Calculated properties

Tb(HSeO$_{3}$)(SeO$_{3}$)·2H$_{2}$O (P2$_{1}$2$_{1}$2$_{1}$) was studied in r²SCAN+rVV10 shifted to the HSE06 gap, where its real part of the refractive index for E ∥ a at 589 nm equals 1.78, its refractive index n$_{b}$ at 589 nm equals 1.76 and its n$_{c}$(589 nm) equals 1.74.

Au$_{2}$Ag (Cmcm) was studied in r²SCAN, where its electronic density of states N(E$_{F}$) with SO coupling equals 0.26 per eV per atom.

Zn$_{8}$AuPt$_{2}$ (Immm) was studied in r²SCAN, where its abs. cross section per particle volume (small sphere in water, 400–700 nm) equals 20 μm²/μm³ and its abs. cross section per particle volume (small sphere in water, 700–1350 nm) equals 2.4 μm²/μm³.

Within r²SCAN, Al$_{5}$PtV$_{6}$ (Immm) is found to have a density of states at the Fermi energy of 0.35 per eV per atom.

Al$_{3}$Co$_{8}$Mn$_{4}$Ge (R-3m) was studied in r²SCAN, where its incompressibility equals 200 GPa.

MoSrF$_{6}$ (P312) was studied in HSE06, where its calculated energy gap equals 2.3 eV.

Within r²SCAN, Ni$_{10}$YSr (Pmmm) is found to have an electric field gradient V$_{zz}$ at Sr of 4.95 ×10²¹ V/m², an asymmetry parameter of the electric field gradient at Sr of 0.04, a magnitude of C$_{Q}$(Sr) of 36.5 MHz, a highest nuclear quadrupole resonance frequency of strontium of 6.08 MHz, an electric field gradient V$_{zz}$ at Y of 6.61 ×10²¹ V/m² and an asymmetry parameter of the electric field gradient at Y of 0.07.

LiFeSe$_{2}$O$_{8}$ (C2/m) was studied in r²SCAN+U, where its formation energy from the elements equals -1.2 eV per atom.